- ZrSnS2Se2 [Pm], neutral Se vacancy (next to 2 Sn and 1 Zr), 24-atom cell: PBE+D3(BJ) electronic DOS in a window of about ±0.4 eV centered on the Fermi energy 0.156 states/eV per atom